[HSE06@PBE] GaN, (10-10) film, about 14 Å thick, with Al for the outermost Ga: ionization potential = 6.32 eV
[DFT-PBEsol] ScAl3O6 (P-3m1), (10-10) surface, 5.4 Å film: ionization potential = 6.55 eV
[PBE0@PBE] GaTeCl (Pnnm, #58), 2D sheet, 3-layer slab: ionization potential = 7.32 eV
[DFT (r2SCAN)] InAl2P3 (P3m1, #156), (11-20) surface, 6.0 Å thick film: ionization potential = 5.69 eV